HSE06 run on Ba3Ag2Cd2As4 (P-3m1), on the lattice of Ba3Au2Cd2As4 finished: calculated smallest direct gap = 0.416 eV
PET-OMat-S (machine-learned potential) run on SrAg2S2 (I41/amd), +1% uniaxial strain along [110] finished: energy relative to the unstrained cell = 0.247 meV/atom, uniaxial stress, positive in tension = 0.312 GPa
r²SCAN+D3(BJ) run on HfSe3 (P21/m), +1.5% uniaxial strain along [010], other dimensions held finished: energy relative to the unstrained cell = 2.154 meV/atom, uniaxial stress, positive in tension = 1.974 GPa
PBEsol+D3(BJ) run on Cd4HgS3Te2 (R3m), +2.25% shear strain between [11-20] and [1-100] finished: energy relative to the unstrained cell = 0.576 meV/atom, shear stress = 0.333 GPa
r2SCAN run on Pd2AuIn (P4/mmm) finished: density of states within about 0.2 eV of the Fermi level = 0.173 states/eV per atom, Drude plasma energy (mean over directions) = 4.003 eV, Drude plasma energy (in the basal plane) = 3.641 eV, Drude plasma energy (along c) = 4.644 eV, resistivity times mean free path, ρλ (mean over directions) = 24.40 10⁻¹⁶ Ω m², resistivity times mean free path, ρλ (in the basal plane) = 28.27 10⁻¹⁶ Ω m²
r2SCAN run on SnC7 (P-43m) finished: hole mass (harmonic mean over directions) = 0.346 m_e, energy of mixing from C and Sn in the Fd-3m structure = 1353 meV/atom
EAM (force field) run on PdAuCu (I4mm) (remark: doubtful: it relaxed to a cell whose proportions differ from the given one's by over 8%) finished: bulk modulus = 152 GPa
M06-SX run on TaRh (P21/m) finished: calculated band gap = 0.00 eV; vs experimental value: TaRh (phase not stated): band gap 0 eV (a metal, no gap)
HSE06 run on CaMgCd2O4 (Cmmm) finished: mean distance from Cd to its 6 nearest neighbours = 2.312 Å
PET-MAD-S 1.6 (machine-learned potential) run on Ti4WMo3C4 (R3m) (remark: without LO-TO splitting) finished: highest zone-center phonon = 752 cm⁻¹
PBEsol run on B1 ScP finished: Poisson's ratio (Hill average) = 0.238, longitudinal speed of sound in a polycrystal = 7.437 km/s, transverse speed of sound in a polycrystal = 4.362 km/s, elastic Debye temperature = 548.7 K
HSE06 run on NaLaVO4 (P4/nmm) (remark: not the ground state) finished: calculated band gap = 2.44 eV